{"compound": "orthorhombic Fe3Pd5", "space_group": "Cmmm", "system": "ferromagnetic order", "method": "LAK", "density of states within about 0.4 eV of the Fermi level [states/eV per atom]": 0.647, "spin polarisation near the Fermi level [%]": -64.76, "largest spin moment on one atom [μB]": 3.446}
{"compound": "orthorhombic MnFe8Pt2Pd", "space_group": "Amm2", "method": "DFT (PBEsol)", "remark": "not the ground state", "density of states within about 0.4 eV of the Fermi level [states/eV per atom]": 1.239, "spin polarisation near the Fermi level [%]": -25.40, "largest spin moment on one atom [μB]": 3.114}